Simulation summary

[rev-vdW-DF2] Ru(Me-amd)2(CO)2 adsorbed on Ru(0001) precovered with 5.7 CO per nm², 1.59 nm² cell, Me-amd: N,N'-dimethylacetamidinate: shortest ruthenium-ruthenium bond from adsorbate to surface = 2.75 angstrom, d_min(N–Ru), adsorbate N to surface Ru = 2.13 angstrom, d_min(H–Ru), adsorbate H to surface Ru = 1.98 angstrom, d_min(C–Ru), adsorbate C to surface Ru = 2.01 angstrom, d_max(C-N) within the adsorbate = 1.48 angstrom, d(C–C) in the adsorbate = 1.50 angstrom